body-centered cubic Ag / DFT (LDA) (remark: doubtful: it includes the strain energy of another functional's geometry) / total energy with respect to the face-centered cubic phase 51.37 meV atom⁻¹